Simulation summary

| Formula | Symmetry | System | Functional | Surface energy [J/m²] |
|---|---|---|---|---|
| magnesium sulfate | I4$_1$/amd, No. 141 | (110) surface plane, 11.6 Å thick film | r2SCAN meta-GGA | 0.5 |
| Sc$_3$PdAl$_3$Si$_2$ | P$\bar{6}$2m, No. 189 | (10$\bar{1}$0) surface plane, 17.1 Å thick film | DFT (PBEsol) | 1.5 |